DFT results

Crystal & Symmetry & System & Functional & Remark & Result \\
\hline
Mg2NiN2 & C2/m, No. 12 & (001) plane strained biaxially by -1.5% & PBEsol & - & wavenumber of the lowest-lying optical phonon at the Brillouin zone centre (negative if imaginary) 140.9 1/cm \\
Mg2ZrIn & P4/mmm, No. 123 & - & HSE06 & - & Debye temperature derived from elastic moduli 371.9 K \\
AsTeS2 & P1 & - & r2SCAN+D3(BJ) & - & V/N 29.4 Å3/atom \\
Cs2TaNbO6 & Imm2, No. 44 & - & MACE-MPA-0 (machine-learned potential) & - & wavenumber of the lowest-lying optical phonon at the Brillouin zone centre (negative if imaginary) 44.52 1/cm \\
KNa3Pt2H4 & P-4m2, No. 115 & - & LDA & - & V/N 17.0 Å3/atom \\
Nb2InC & R3m, No. 160 & - & AM05 & - & E_f -0.52 eV per atom \\
CuBi2F8 & C2/m, No. 12 & - & PBEsol+SOC & - & total magnetic moment per atom 0.09 μB/atom \\
HfTaGa & Ima2, No. 46 & - & rev-vdW-DF2 & doubtful: it includes the strain energy of another functional's geometry & E_f -0.34 eV per atom \\
Hf2TiN3 & I4/mmm, No. 139 & - & PBEsol+DMFT & - & largest lasting magnetic moment of any d shell in the paramagnetic regime 0.164 μ_B; largest instantaneous d-shell moment m_inst 1.469 μ_B; quasiparticle mass renormalization 1.154 \\
Cd3Zn2S4Se & R3m, No. 160 & -0.5% uniaxial deformation along [11-20] & MACE-MPA-0 (machine-learned potential) & - & wavenumber of the lowest-lying optical phonon at the Brillouin zone centre (negative if imaginary) 24.20 1/cm \\
Li2MgBrCl3 & Amm2, No. 38 & - & HSE06 & - & E_f -1.89 eV per atom \\
Ga7P4As3 & R3m, No. 160 & - & PBEsol & without LO-TO splitting & maximum zone-center phonon frequency (no LO-TO splitting) 374 1/cm \\